Computed values

## Th13N14 [R-3m]
r2SCAN results
formation energy: -1.73 eV per atom

## monoclinic VO<sub>2</sub> [C2/m, monoclinic]
r2SCAN results
formation energy: -2.60 eV per atom
lab value: V2O4 (P21/c): formation enthalpy -342 kcal/mol (298 K)

## tetragonal KLaO [P4/nmm, tetragonal]
r2SCAN results
formation energy: -2.00 eV per atom

## tetragonal GdAgMg<sub>8</sub>Hg<sub>22</sub>Te<sub>32</sub> [P-42m, tetragonal]
r2SCAN+rVV10 results
formation energy: -0.40 eV per atom

## NaHf2RuO7 [Cmcm]
r2SCAN results
formation energy: -2.62 eV per atom

## cubic Ti<sub>2</sub>FeCo [Fm-3m, cubic]
r2SCAN results
formation energy: -0.32 eV per atom

## trigonal Hf<sub>4</sub>Te<sub>9</sub> [P-3m1, trigonal]
r2SCAN+rVV10 results
formation energy: -0.83 eV per atom

## monoclinic Ca<sub>4</sub>GeSeS<sub>4</sub> [C2/m, monoclinic]
r2SCAN+rVV10 results
formation energy: -2.01 eV per atom